Computed values

amorphous SiAlON (22 at.% Si, 15.9 at.% Al, 51 at.% O and 11.2 at.% N) | r²SCAN+rVV10 (remark: a learned potential made the glass; this method failed its lab check; its conductivities tend to be low) | κ<sub>AF</sub>(600 K) 1.36 W/mK
amorphous Hf85Mg10La5 oxide | r²SCAN+rVV10 (remark: a learned potential made the glass; this method failed its lab check; its conductivities tend to be low) | κ<sub>AF</sub>(100 K) 0.410 W/mK | κ<sub>AF</sub>(150 K) 0.569 W/mK | κ<sub>AF</sub>(200 K) 0.691 W/mK | κ<sub>AF</sub>(250 K) 0.780 W/mK | κ<sub>AF</sub>(400 K) 0.923 W/mK | κ<sub>AF</sub>(500 K) 0.966 W/mK
amorphous aluminum silicon phosphorus oxide (Al<sub>0.45</sub>Si<sub>0.43</sub>P<sub>0.12</sub>O<sub>1.835</sub>) | r²SCAN+rVV10 (remark: a learned potential made the glass; this method failed its lab check; its conductivities tend to be low) | κ<sub>AF</sub>(600 K) 1.16 W/mK
amorphous Sn63Zn20Al17 oxide | r²SCAN+rVV10 (remark: a learned potential made the glass; this method failed its lab check; its conductivities tend to be low) | κ<sub>AF</sub>(600 K) 0.949 W/mK